Simulation summary

GGA-PBEsol predicts that the Ru-Rh compound RuRh in P-6m2 has a resistivity from phonons at 300 K (in the basal plane) of 8.957 μΩ cm, a resistivity from phonons at 300 K (along c) of 10.06 μΩ cm, an electron-phonon coupling constant λ of 0.467 and an electrons' mean free path at 300 K of 6.018 nm.
r²SCAN gives CScTeY in P6_3mc (remark: doubtful) a resistivity from phonons at 300 K (in the basal plane) of 74.31 μΩ cm, a resistivity from phonons at 300 K (along c) of 192.3 μΩ cm, an electron-phonon coupling constant λ of 0.281 and an electrons' mean free path at 300 K of 6.669 nm.
r²SCAN gives the Ta-Cu compound TaCu5 in P4/mmm a resistivity from phonons at 300 K (in the basal plane) of 11.69 μΩ cm, a resistivity from phonons at 300 K (along c) of 22.17 μΩ cm, an electron-phonon coupling constant λ of 0.529 and an electrons' mean free path at 300 K of 7.302 nm.
r²SCAN predicts that Mg2Si in P-62m has a resistivity from phonons at 300 K (in the basal plane) of 69.59 μΩ cm, a resistivity from phonons at 300 K (along c) of 24.79 μΩ cm, an electron-phonon coupling constant λ of 0.403 and an electrons' mean free path at 300 K of 8.628 nm.
r²SCAN predicts that hexagonal YPdAl in P-62m has a resistivity from phonons at 300 K (in the basal plane) of 54.74 μΩ cm, a resistivity from phonons at 300 K (along c) of 20.91 μΩ cm, an electron-phonon coupling constant λ of 0.524 and an electrons' mean free path at 300 K of 4.051 nm.
r²SCAN predicts that the Ti-Mo compound TiMo3 in P4/mmm has a resistivity from phonons at 300 K (in the basal plane) of 7.905 μΩ cm, a resistivity from phonons at 300 K (along c) of 7.645 μΩ cm, an electron-phonon coupling constant λ of 0.407 and an electrons' mean free path at 300 K of 9.239 nm.
r²SCAN gives the barium aluminum silicide Ba2Al3Si in P-6m2 a resistivity from phonons at 300 K (in the basal plane) of 60.56 μΩ cm, an electron-phonon coupling constant λ of 0.704 and an electrons' mean free path at 300 K of 3.012 nm.
GGA-PBEsol gives the tantalum vanadium carbide Ta2VC2 in R-3m a resistivity from phonons at 300 K (in the basal plane) of 17.45 μΩ cm, a resistivity from phonons at 300 K (along c) of 12.75 μΩ cm, an electron-phonon coupling constant λ of 0.372 and an electrons' mean free path at 300 K of 8.484 nm.